Y₂Pd₅Si₂ (No. 123) | r²SCAN | lattice constant a 4.135 Å | unit-cell edge length c 8.975 Å | density ρ 8.289 g/cm3 | ⟨dNN⟩ 2.591 Å | average bond length from Si to its 5 closest atoms 2.398 Å
HfMo₂N₃ (No. 182) | rMS-RPBEl (remark: doubtful: it includes the strain energy of another functional's geometry) | formation energy -0.61 eV/atom
YbVO4 (I41/amd) | HSE06 (remark: doubtful: the run may have ended in a false, metastable or unconverged electronic or spin state) | N(E) within ~0.4 eV of EF 0.433 states/eV per atom | spin polarisation near the Fermi level -100 %
Ru₂PtAl₃ (No. 123) | PBEsol | compression modulus 215 GPa
tantalum pentoxide (Ta₂O₅) (No. 59), platinum atom occupying a tantalum lattice site (Pt_Ta), 25% Pt-doped | r2SCAN+rVV10 (remark: doubtful: the moment doesn't fit the electron count, so bands are partly filled on this k-mesh) | net spin magnetic moment per cell 0.878 μ_B | maximum spin magnetic moment on a single atom 0.499 μ_B
Mo4P3As5 (Cm), neutral P-on-Mo antisite (next to 5 As and 3 P), 36-atom cell, from the pure elements | vdW-DF2 (remark: doubtful: it includes the strain energy of another functional's geometry) | E_f 2.92 eV
Al2GeO5 (Cmcm) | r²SCAN | formation energy -2.76 eV/atom
CuRhF₆ (No. 148), neutral rhodium on the copper site (Rh_Cu), 32-atom host supercell | r²SCAN | average nearest-neighbor outward relaxation at the defect site 0.029 Å | maximum change in position of a host atom 0.076 Å